Computed values

## Th<sub>2</sub>Pd<sub>2</sub>In in P4/mbm
r2SCAN results
electronic density of states N(E<sub>F</sub>) with SO coupling: 0.68 per eV per atom

## Na<sub>2</sub>CuV<sub>2</sub>O<sub>4</sub>F<sub>6</sub>·2H<sub>2</sub>O (0 0 1) surface in P2<sub>1</sub>/c, terminated by H over H and O
r2SCAN results
half the trace of the surface stress tensor (tensile positive): 0.0 N/m

## BiF<sub>4</sub> in I4/mmm
HSE06 results
theoretical bandgap in the monolayer limit: 2.32 eV

## Bi(TeO<sub>3</sub>)I (1 1 0) surface in P2<sub>1</sub>/c, terminated by O over O (out of TeO<sub>2</sub>), Te, TeO (out of TeO<sub>2</sub>) and O
r2SCAN+rVV10 results
theoretical forbidden gap width at the crystal surface: 2.71 eV